Formula & Space group & Functional & Result \\
\hline
Ta3Ir & Pm-3n & DFT-r2SCAN & density 17.92 g/cc; average nearest-neighbor distance 2.649 Å; lattice parameter along the a axis 5.146 Å; average distance from Ta to its 14 nearest neighbors 2.990 Å \\
Cs₃Tl₂GaO₆ & C2/m, monoclinic & DFT-HSE06 & density 7.984 g/cc; average nearest-neighbor distance 2.347 Å; lattice parameter along the a axis 5.915 Å; b 10.27 Å; lattice parameter c 6.946 Å; ∠(a, c) of the conventional cell 106.4 ° \\
CsRbNa₂Zn₂S₄ & C2, monoclinic & DFT-HSE06 & density 3.303 g/cc; average nearest-neighbor distance 2.660 Å; lattice parameter along the a axis 7.983 Å; b 12.04 Å; lattice parameter c 6.447 Å; ∠(a, c) of the conventional cell 121.9 ° \\
Y₄N₂SSe₂ & C2/m, monoclinic & DFT-r2SCAN & density 4.752 g/cc; average nearest-neighbor distance 2.389 Å; lattice parameter along the a axis 13.26 Å; b 3.904 Å; lattice parameter c 10.07 Å; ∠(a, c) of the conventional cell 129.7 ° \\
La₄Al₃Ga & C2/m, monoclinic & DFT-r2SCAN & density 5.583 g/cc; average nearest-neighbor distance 2.979 Å; lattice parameter along the a axis 7.718 Å; b 9.472 Å; lattice parameter c 5.747 Å; ∠(a, c) of the conventional cell 90.10 ° \\
SmLu₃S₈ & P1, triclinic & DFT-PBEsol & density 6.850 g/cc; average nearest-neighbor distance 2.521 Å; lattice parameter along the a axis 3.793 Å; b 7.612 Å; lattice parameter c 7.823 Å; average distance from Lu to its 9 nearest neighbors 2.814 Å \\
LaPrRh₆B₄ & P6/mmm, hexagonal & DFT-PBEsol & density 9.871 g/cc; average nearest-neighbor distance 2.348 Å; lattice parameter along the a axis 5.427 Å; lattice parameter c 6.203 Å; average distance from Pr to its 20 nearest neighbors 3.120 Å; average distance from La to its 20 nearest neighbors 3.130 Å \\
Ca6SnSiO2 & Pmma & DFT-HSE06 & density 3.207 g/cc; average nearest-neighbor distance 2.570 Å; lattice parameter along the a axis 6.750 Å; b 4.771 Å; lattice parameter c 13.48 Å; average distance from Si to its 12 nearest neighbors 3.350 Å \\
SnGe₂SiSe₇S & P1, triclinic & DFT-HSE06 & density 4.205 g/cc; average nearest-neighbor distance 2.310 Å; lattice parameter along the a axis 5.995 Å; b 6.026 Å; lattice parameter c 9.586 Å; average distance from Se to its 2 nearest neighbors 2.388 Å \\
Zr₆RuSe₂ & P6̄2m, hexagonal & DFT-r2SCAN & density 7.465 g/cc; average nearest-neighbor distance 2.781 Å; lattice parameter along the a axis 7.606 Å; lattice parameter c 3.581 Å; average distance from Se to its 9 nearest neighbors 2.899 Å \\
Cs3TaS2Se2 & Fmm2 & DFT-r2SCAN & density 4.206 g/cc; average nearest-neighbor distance 2.765 Å; lattice parameter along the a axis 10.72 Å; b 13.36 Å; lattice parameter c 8.840 Å; average distance from Cs to its 6 nearest neighbors 3.653 Å \\
ScGa₃N₄ & P4̄3m, cubic & DFT-HSE06 & density 5.308 g/cc; average nearest-neighbor distance 1.979 Å; average distance from Sc to its 4 nearest neighbors 2.062 Å; average distance from Ga to its 4 nearest neighbors 1.967 Å \\
Pd4AgHg2 & Immm & DFT-r2SCAN & density 13.29 g/cc; average nearest-neighbor distance 2.821 Å; lattice parameter along the a axis 3.040 Å; b 3.789 Å; lattice parameter c 20.27 Å; average distance from Ag to its 12 nearest neighbors 2.878 Å \\
Cu₄SiGeTe₆ & Cm, monoclinic & DFT-r2SCAN & density 5.867 g/cc; average nearest-neighbor distance 2.548 Å; lattice parameter along the a axis 7.289 Å; b 12.58 Å; lattice parameter c 7.287 Å; ∠(a, c) of the conventional cell 108.3 ° \\
ScIn₃Ti₂Zn₂N₂ & Fmmm, orthorhombic & DFT-r2SCAN & density 6.273 g/cc; average nearest-neighbor distance 2.321 Å; lattice parameter along the a axis 7.954 Å; b 8.926 Å; lattice parameter c 9.605 Å; average distance from Sc to its 2 nearest neighbors 2.153 Å \\
CaZn₃PS₂Cl & Immm, orthorhombic & DFT-r2SCAN & density 3.986 g/cc; average nearest-neighbor distance 2.480 Å; lattice parameter along the a axis 5.115 Å; b 5.523 Å; lattice parameter c 10.82 Å; average distance from Ca to its 6 nearest neighbors 2.724 Å \\
Cs₄PdPtNi₂H₁₂ & C2/m, monoclinic & DFT-r2SCAN & density 4.725 g/cc; average nearest-neighbor distance 1.972 Å; lattice parameter along the a axis 14.72 Å; b 6.265 Å; lattice parameter c 9.954 Å; ∠(a, c) of the conventional cell 132.5 ° \\
CuHg₂GaTe₃S & Cm, monoclinic & DFT-r2SCAN & density 6.849 g/cc; average nearest-neighbor distance 2.504 Å; lattice parameter along the a axis 8.575 Å; b 8.641 Å; lattice parameter c 7.521 Å; ∠(a, c) of the conventional cell 124.3 ° \\
BeMgGe₂N₄ & Ama2, orthorhombic & DFT-HSE06 & density 4.663 g/cc; average nearest-neighbor distance 1.856 Å; lattice parameter along the a axis 6.219 Å; b 6.246 Å; lattice parameter c 8.604 Å; average distance from Mg to its 4 nearest neighbors 2.026 Å \\
ZrGe₅N₈ & I4̄, tetragonal & DFT-HSE06 & density 5.622 g/cc; average nearest-neighbor distance 1.851 Å; lattice parameter along the a axis 6.955 Å; lattice parameter c 6.917 Å; average distance from Zr to its 8 nearest neighbors 2.631 Å; average distance from Ge to its 8 nearest neighbors 2.529 Å \\
ScAl₂In₃N₆ & P31m, trigonal & DFT-PBEsol & density 5.414 g/cc; average nearest-neighbor distance 1.984 Å; lattice parameter along the a axis 5.863 Å; lattice parameter c 5.433 Å; average distance from Al to its 4 nearest neighbors 1.935 Å; average distance from Sc to its 4 nearest neighbors 2.143 Å \\
Ba₄Bi₇Sb & P2/m, monoclinic & DFT-PBEsol & density 8.513 g/cc; average nearest-neighbor distance 3.487 Å; lattice parameter along the a axis 6.609 Å; b 6.673 Å; lattice parameter c 9.439 Å; ∠(a, c) of the conventional cell 90.40 ° \\
La4Y4SnGe3O2 & Amm2 & DFT-r2SCAN & density 6.059 g/cc; average nearest-neighbor distance 2.716 Å; lattice parameter along the a axis 6.506 Å; b 6.507 Å; lattice parameter c 16.57 Å; average distance from Sn to its 9 nearest neighbors 3.278 Å \\
La₃Rh₂In₂Ga & Amm2, orthorhombic & DFT-PBEsol & density 7.971 g/cc; average nearest-neighbor distance 2.865 Å; lattice parameter along the a axis 3.981 Å; b 12.75 Å; lattice parameter c 7.567 Å; average distance from In to its 10 nearest neighbors 3.223 Å \\
Y₄MnRe₅Ni₂Si₈ & I4̄2m, tetragonal & DFT-r2SCAN & density 8.499 g/cc; average nearest-neighbor distance 2.537 Å; lattice parameter along the a axis 5.663 Å; lattice parameter c 20.52 Å; average distance from Mn to its 4 nearest neighbors 2.442 Å; average distance from Re to its 4 nearest neighbors 2.415 Å \\
Sn₈As₆SeS & Immm, orthorhombic & DFT-r2SCAN & density 6.485 g/cc; average nearest-neighbor distance 2.864 Å; lattice parameter along the a axis 8.156 Å; b 8.166 Å; lattice parameter c 11.61 Å; average distance from S to its 6 nearest neighbors 2.917 Å \\
K3Na3Cd3Sn2PbS12 & C2 & DFT-r2SCAN & density 3.469 g/cc; average nearest-neighbor distance 2.584 Å; lattice parameter along the a axis 22.21 Å; b 8.736 Å; lattice parameter c 7.031 Å; ∠(a, c) of the conventional cell 108.3 ° \\
FeCoNi₆ & Fm3̄m, cubic & DFT-r2SCAN & density 9.017 g/cc; average nearest-neighbor distance 2.477 Å; lattice parameter along the a axis 7.007 Å; average distance from Ni to its 12 nearest neighbors 2.477 Å \\
SrPdIn₃Ga & Cm, monoclinic & DFT-r2SCAN & density 7.180 g/cc; average nearest-neighbor distance 2.816 Å; lattice parameter along the a axis 16.95 Å; b 4.544 Å; lattice parameter c 7.306 Å; ∠(a, c) of the conventional cell 90.51 ° \\
Ba₂Sr₂Zn₃F₁₄ & P3, trigonal & DFT-r2SCAN & density 5.013 g/cc; average nearest-neighbor distance 2.160 Å; lattice parameter along the a axis 6.920 Å; lattice parameter c 7.286 Å; average distance from Sr to its 9 nearest neighbors 2.593 Å; average distance from Ba to its 9 nearest neighbors 2.704 Å \\
Sc₄Ni₈Pt₈ZnAu₃ & Fmm2, orthorhombic & DFT-r2SCAN & density 13.36 g/cc; average nearest-neighbor distance 2.571 Å; lattice parameter along the a axis 9.667 Å; b 10.58 Å; lattice parameter c 13.94 Å; average distance from Au to its 16 nearest neighbors 2.979 Å \\
La₁₂AgAu₂Zn₆Al₃ & C2, monoclinic & DFT-r2SCAN & density 6.770 g/cc; average nearest-neighbor distance 3.212 Å; lattice parameter along the a axis 9.240 Å; b 16.07 Å; lattice parameter c 9.234 Å; ∠(a, c) of the conventional cell 109.1 ° \\